Computed values

When the cell's unreacted O-H bonds (9, held in place) around the step O-H* + SiMe3(NMe2) → O-SiMe3* + HNMe2 on 4H-SiC(0001), with one OH on each top Si atom (1.0 nm² cell) is calculated with PBEsol Born charges (remark: not checked against measurements; an idealized termination; the product may have lower forms; rough, from few k-points), the total IR intensity of their stretching modes after the reaction step (electric field normal to the surface) is 37 km/mol.

We ran PBEsol Born charges on the cell's unreacted Si-H bonds (7, held in place) around the step Si-H* + HfCl4 → Si-HfCl3* + HCl on hydrogen-terminated silicon (100)-(2×1) with one hydrogen atom at each end of every dimer (1.2 nm² supercell) (remark: not checked against measurements; rough, from few k-points) and found that its total integrated IR intensity of their stretching bands before the step (out-of-plane polarization) is 95 km/mol.

We ran PBEsol Born charges on the cell's unreacted Ge-H bonds (9, held in place) around the step SiH3* → SiH* + H2(g) (at two bonded surface atoms (Ge-SiH3 and Ge-H)) on (110)-oriented germanium with hydrogen surface termination outside the reaction site (1.4 nm² supercell) (remark: not checked against measurements; rough, from few k-points) and found that its total integrated IR intensity of their stretching bands before the step (out-of-plane polarization) is 115 km/mol.

We ran PBEsol Born charges on the cell's unreacted O-H bonds (4, held in place) around the step O-H* + Si(nPr)Cl3 → O-Si(nPr)Cl2* + HCl on a-SiO$_{2}$ (4.1 OH/nm²) (1.5 nm² supercell) (remark: not checked against measurements; one small patch, and a learned potential made the glass; the product may have lower forms; rough, from few k-points) and found that its total IR intensity of their stretching modes after the reaction step (electric field normal to the surface) is 33 km/mol.